With HSE06, we obtain for substrate-free 1L-MoSi2N4 with one adsorbed O atom (remark: the spin is unsure; such sites, shapes and spins missed their lab check) a net spin moment (charge 0) of 0.0 μB. Calculations on an O vacancy near the interface of HfO2/SiO2 on Si(110) (1.6 Å into the amorphous SiO2 from interface 2, the first interface of SiO2 with HfO2, at a site bonded to 2 Si) with HSE06 (remark: one site in one model) yield a net spin moment (charge state +1) of 1 μB, a shortest distance across the vacancy, Si-Si (charge state +1) of 4.12 Å and a largest Hirshfeld spin of one atom, on Si (charge state +1) of 0.66 μB. With HSE06, we obtain for a Si dangling bond (backed by three N) with added H near the interface of SiO2 on Si3N4 (model 2) (within non-crystalline Si3N4, 2.3 Å from interface no. 1) (remark: one site in one model) a net spin moment (charge state 0) of 0.00 μB. With HSE06, we obtain for free-standing 2H-MoSe2 monolayer with Sn at the Se site (remark: such sites, shapes and spins missed their lab check) a net spin moment (charge +1) of 1 μB, a distance from the Sn atom to its nearest neighbour, Mo (charge +1) of 3.04 Å, a Bader charge of the Sn atom (charge +1) of 0.56 e, a net spin moment (charge 0) of 2 μB, a distance from the Sn atom to its nearest neighbour, Mo (charge 0) of 2.97 Å and a Bader charge of the Sn atom (charge 0) of 0.45 e. With HSE06, we obtain for H_i near the a-Al2O3/a-InGa3Zn2O8 interface (depth of 0.6 Å in amorphous InGa3Zn2O8 from interface 1, 1 O neighbor(s) in charge state +1, 1 Zn neighbor(s) in charge state -1) (remark: one site in one model) a net spin moment (charge state +1) of 0.00 μB, a length of the H atom's shortest bond, to O (charge state +1) of 0.969 Å and an intrinsic atomic orbital (IAO) charge of the H atom (charge state +1) of 0.38 e. With HSE06, we obtain for oxygen vacancy near the a-HfO2/a-InGaZnO4 interface (site in the amorphous HfO2 film, 0.0 Å off interface 1, bonds to 2 hafnium, 1 indium and 1 zinc) (remark: one site in one model) a net spin moment (charge state +1) of 1 μB, a shortest distance across the vacancy, Zn-Hf (charge state +1) of 3.15 Å and a largest Hirshfeld spin of one atom, on In (charge state +1) of 0.44 μB. With HSE06, we obtain for interstitial H near the interface of amorphous Al2O3 on amorphous In3GaZn2O8 (6.8 Å into the amorphous In3GaZn2O8 from interface 2, bonded to 1 O at charge +1, bonded to 1 In + 1 Zn at charge -1) (remark: one site in one model) a net spin moment (charge state +1) of 0.00 μB, a length of the H atom's shortest bond, to O (charge state +1) of 0.994 Å and an intrinsic atomic orbital (IAO) charge of the H atom (charge state +1) of 0.36 e. With HSE06, we obtain for a silicon dangling bond (three carbon neighbors) with added fluorine near the interface between SiO2 and the (1-100) face of 4H-SiC (0.4 Å deep in the 4H-SiC, measured from interface 2) (remark: one site in one model) a net spin moment (charge state 0) of 0.00 μB, a length of the F atom's shortest bond, to Si (charge state 0) of 1.587 Å and an intrinsic atomic orbital (IAO) charge of the F atom (charge state 0) of -0.52 e. Calculations on a Se vacancy near the interface of amorphous HfO2 on monolayer WSe2 (z = 1.6 Å into the ML WSe2 from interface 2, site with 3 W nearest neighbours) with HSE06+D3(BJ) (remark: one site in one model) yield a net spin moment (charge state 0) of 0.00 μB and a shortest distance across the vacancy, W-W (charge state 0) of 3.05 Å. With HSE06, we obtain for H_i near the a-HfO2/a-SiO2 interface (depth of 3.8 Å in amorphous HfO2 from interface 1, 1 O neighbor(s) in charge state +1, 3 Hf neighbor(s) in charge state -1) (remark: one site in one model) a net spin moment (charge state -1) of 0.00 μB, a length of the H atom's shortest bond, to Hf (charge state -1) of 1.932 Å and an intrinsic atomic orbital (IAO) charge of the H atom (charge state -1) of -0.25 e. Calculations on oxygen vacancy with incorporated hydrogen near the interface between amorphous HfO2 and the amorphous In3GaZn2O8 beneath it (within non-crystalline HfO2, 0.1 Å from interface no. 1) with HSE06 (remark: one site in one model; the passivant doesn't stay bonded at the defect) yield a net spin moment (charge state +3) of 0.00 μB, a length of the H atom's shortest bond, to O (charge state +3) of 0.962 Å and an intrinsic atomic orbital (IAO) charge of the H atom (charge state +3) of 0.38 e. Calculations on interstitial O near the interface of amorphous Al2O3 on amorphous InGaZn4O7 (2.5 Å into the amorphous InGaZn4O7 from interface 2, bonded to 3 In at charge 0, bonded to 3 In at charge -2) with HSE06 (remark: one site in one model) yield a net spin moment (charge state -2) of 0.00 μB, a length of the O atom's shortest bond, to In (charge state -2) of 2.065 Å and an intrinsic atomic orbital (IAO) charge of the O atom (charge state -2) of -0.87 e.